{"formula": "1T-hafnium diselenide", "case": "+1.6% biaxial strain in the (0001) plane, other dimensions held", "xc": "LDA (VWN)", "calculated band gap [eV]": 0.2, "experimental value": "unstrained HfSe2 (P-3m1): band gap = 1.13 eV"}
{"formula": "hexagonal Mn2BiGaO5", "sg": "No. 194", "xc": "PBE+U", "volume [Å³ per atom]": 14}